a shorted capacitor of polar (Pca21) HfO2 (001) between Ti-ended TiN(111) electrodes (8 cation planes thick, rock-salt TiN strained to fit the film, abrupt single-domain model, polarization counted from cubic fluorite, with 1/2 O added for each outermost cation at its top interface, polarized toward the top interface, planes counted from the interface that the polarization points away from) was studied in r²SCAN+rVV10 (remark: not checked against measurements), where its polar cation–anion off-centring along the film normal in cation layer 8 equals 0.02 angstrom.
Within r²SCAN+rVV10, a ferroelectric Pca2_1 Hf₀.₅Zr₀.₅O₂(001) film sandwiched between Ti-terminated TiN(111) electrodes under short-circuit conditions (8 cation planes thick, ordered alloy, rock-salt TiN strained to fit the film, abrupt single-domain model, polarization counted from cubic fluorite, with V in place of all the outermost cations and 1/2 O added for each outermost cation at its top interface, polarized toward the top interface, planes counted from the interface that the polarization points away from) (remark: not checked against measurements) is found to have a polar cation–anion off-centring along the film normal in cation layer 8 of 0.12 angstrom.